Computed values

Within r2SCAN+rVV10, chalcopyrite CaGeN2(100) grown on rhombohedral GeTe(11-20) is found to have an ideal work of separation (W_sep) of 1.31 J/m^2, a shortest interatomic distance across the interface of 1.89 angstrom and an interface dipole potential step ΔV of -1.81 eV.